1. WMoSe2Te2 in P3m1, -2.4% uniaxial strain along [1-100]: optB88-vdW lowest zone-center optical phonon frequency (negative if imaginary) 20.33 cm⁻¹